Simulation summary

We ran r²SCAN+D4 on tungsten ditelluride in Pmn21 and found that its magnetization M is 0.00 μB/atom.
When Co3Al2Si3O12 garnet is calculated with LDA (remark: in its own antiferromagnetic order), the magnetization M is 0.00 μB/atom.
We ran BEEF-vdW on Mn15Si26 in I-42d and found that its magnetization M is 0.02 μB/atom.
When RbCoF3 in Pm-3m is calculated with RPBE (remark: in its own antiferromagnetic order), the magnetization M is 0.00 μB/atom.
When CsGdCdSe3 in Cmcm is calculated with r²SCAN+D3 (remark: in its own antiferromagnetic order), the magnetization M is 0.00 μB/atom.
When perovskite NaOsO3 is calculated with rev-vdW-DF2 (remark: in its own antiferromagnetic order), the magnetization M is 0.00 μB/atom.
When Th3P4-type Nd3Te4 is calculated with RPBE (remark: 4f moments left out), the magnetization M is 0.00 μB/atom.
We ran BLYP on tongbaite (chrome carbide) and found that its magnetization M is 0.00 μB/atom.
We ran r²SCAN0 on A15 trichromium silicide (remark: in its own antiferromagnetic order) and found that its magnetization M is 0.00 μB/atom.
We ran r²SCAN+D3 on manganese germanium diphosphide in I-42d (remark: D3 may have made this false; in its own antiferromagnetic order) and found that its magnetization M is 0.00 μB/atom.
When Nb3Au in Pm-3n is calculated with rev-vdW-DF2, the magnetization M is 0.00 μB/atom.
When Ba4Ru3O10 in Cmce is calculated with rev-vdW-DF2 (remark: in its own antiferromagnetic order), the magnetization M is 0.00 μB/atom.
We ran PBEsol on TaMn2 in P63/mmc (remark: in its own antiferromagnetic order) and found that its magnetization M is 0.00 μB/atom.
We ran revTPSS on tugarinovite (molybdenum dioxide) and found that its magnetization M is 0.00 μB/atom.
When CsGdZnTe3 in Cmcm is calculated with r²SCAN+rVV10 (remark: in its own antiferromagnetic order), the magnetization M is 0.00 μB/atom.
We ran vdW-DF2 on VAu2 in Cmcm (remark: in its own antiferromagnetic order) and found that its magnetization M is 0.00 μB/atom.